Calculated properties

Task: estimate the transition-state theory on rev-vdW-DF2//r²SCAN+rVV10 result for the reaction GaCl3(g) → GaCl2* + Cl* (dissociative adsorption; GaCl2 goes to the Ga adatom and Cl to the Ga rest atom) at an adatom and the nearest rest atom (bare Ga and bare Ga) on Ga-adatom-stabilized clean GaN(0001)-(2×2) surface (lateral cell area of 1.05 nm²) (remark: r2SCAN+rVV10 missed its lab check on barriers; the saddle may be that of another motion).
Answer: log10 of the rate constant of crossing the barrier in s⁻¹ (from the adsorbed state, 700 °C) 10.5, log10 of the rate constant of crossing the barrier in s⁻¹ (from the adsorbed state, 900 °C) 10.8 and log10 of the rate constant of crossing the barrier in s⁻¹ (from the adsorbed state, 1100 °C) 11.1

Q: What does r²SCAN+rVV10//rev-vdW-DF2 give for the reaction cyclo[C(CHCH2)CHCHCHCH]* → cyclo[C(CHCH)CHCHCHCH]* + H* on Ir(211) (remark: not checked against measurements)?
A: The reaction energy (each species adsorbed separately) is -0.02 eV.

Q: What does scalar-relativistic PBE0 give for an isolated neutral Cu–Rb atom pair (lowest-energy state found, zero impact parameter, as a function of c.m. collision energy) (remark: not checked against measurements)?
A: The distance of closest approach (at 1000 eV) is 0.594 Å and the distance of closest approach (at 3000 eV) is 0.4129 Å.

Task: estimate the rev-vdW-DF2 result for the reaction SiCl* → Cl* + Si* on Sc/Si-terminated ScSi(010) (axes c < a < b).
Answer: Si-Cl distance in the transition state (breaking bond) 3.17 Å, magnitude of the transition state's imaginary frequency (rigid slab) 63 cm-1, net Bader charge on the adsorbate in the transition state -1.33 e and zero-point correction to the forward barrier 0.00 eV

Q: What does DD-PBE0 give for F_O in a-InGaZnO4 (cooling rate 270 K/ps) (O site, original bond lengths Ga–O 1.88 Å, In–O 2.08 and 2.36 Å, Zn–O 2.28 Å, EF at the CBM, referenced to ½F2 and ½O2) (remark: a learned potential made the glass; not checked against measurements; one site in one model)?
A: The formation energy (charge +1) is -0.41 eV.

Task: estimate the rev-vdW-DF2 result for the surface reaction Ta(CH3)3Cl(ads) + AlH3Cl(ads) → TaH(CH3)3Cl(ads) + AlH2Cl(ads) on Al-terminated Al3Ta(110).
Answer: Al-H distance in the transition state (breaking bond) 2.46 Å, Ta-H distance in the transition state (forming bond) 3.04 Å, magnitude of the transition state's imaginary frequency (rigid slab) 131 cm-1, net Bader charge on the adsorbate in the transition state -2.60 e and zero-point correction to the forward barrier 0.00 eV

Task: estimate the ωB97M-V//ωB97X-D3(BJ) result for the gas-phase dissociation ZrCpF⁻ → ZrCp⁻ + F (remark: not checked against measurements; a ground state's spin is unsure; spin-contaminated).
Answer: dissociation energy at 0 K 6.77 eV

Task: estimate the RPBE on rescaled r²SCAN geometries result for an unsupported 0.89-nm-thick nanosheet with (100) faces, made of Cu in Fm-3m, No. 225 (d = 5 ML, current parallel to [001], T = 300 K) (remark: not checked against measurements).
Answer: ballistic conductance per width (Fermi level shifted by -0.2 eV) 11.0 G₀/nm, ballistic conductance per width (Fermi level shifted by -0.1 eV) 10.9 G₀/nm, ballistic conductance per width (Fermi level shifted by +0.1 eV) 12.1 G₀/nm and ballistic conductance per width (Fermi level shifted by +0.2 eV) 12.6 G₀/nm